CsLaNb2O7 [P4/mmm] (uniaxial strain ε = +1% along [100]) was studied in RPBE, where its harmonic mean of the directional hole effective masses equals 1.596 m0.

VPtS4 [P2/m] (under 1 GPa pressure) was studied in PBE+D3(BJ), where its V/N equals 17 Å³/atom.

In2GaAlS6 [R3] was studied in MACE-MPA-0 (machine-learned potential), where its lowest zone-centre optic mode frequency (negative when imaginary) equals 56.29 cm^-1.

Within GGA-PBEsol, Zn10SSe8Te [Cm] (-1% (001) biaxial strain) is found to have a length of lattice vector a of 28.17 Å, a length of lattice vector b of 3.965 Å, a lattice constant c of 8.068 Å, a crystal density of 5.378 g/cc, an avg. NN distance rNN of 2.416 Å and a shortest Te nearest-neighbour distance of 2.553 Å.